Simulation summary

Compound  Space group  System  Theory  Remark  Smallest-magnitude principal value of the ¹⁷O hyperfine tensor [MHz]  Oxygen-17 hyperfine interaction tensor eigenvalue with the middle absolute value [MHz]  ¹⁷O principal hyperfine coupling constant (largest in magnitude) [MHz]  Core-polarization contribution to the ¹⁷O isotropic hyperfine coupling constant [MHz]
quartz-type GeO₂  -  Al_{Ge}–Al_{Ge} pair, charge -1, spin 1/2, about C1 symmetry, nucleus: O with 1 Ge at 1.71 Å and 1 Al at 1.73 Å, 2.73 Å from the atom with the most spin  HSE06  -  -0.61  -0.78  -25.2  6.67
HfO2  Pca21  C on O's site next to Mg on Hf's site, charge +1, spin 1/2, on the O site with 3 Hf at a mean 2.10 Å, about C1 symmetry, nucleus: O with 1 Mg at 2.03 Å and 3 Hf at 2.14 to 2.22 Å, 3.21 Å from the atom with the most spin  HSE06  the electron may be partly the host's own  -6.64  -6.68  -12.9  1.42
monoclinic ZrO2  P21/c  Fe on Zr's site, charge -2, spin 2, about C1 symmetry, nucleus: O with 2 Zr at 1.99 to 2.07 Å and 1 Fe at 2.11 Å, 2.11 Å from the atom with the most spin  HSE06  -  -7.63  -8.75  -12.5  0.80
cassiterite (SnO₂)  -  Al_{Sn}–In_{Sn} pair, charge -1, spin 1/2, about Cs symmetry, nucleus: O with 1 Al at 2.06 Å, 1 Sn at 2.18 Å and 1 In at 2.31 Å, with the most spin  HSE06  -  78.3  80.2  -314  113